CoSe (cobalt(II) selenide) (P63/mmc), at p = 6 GPa by GGA-PBEsol → calculated VBM–CBM gap 0.0 eV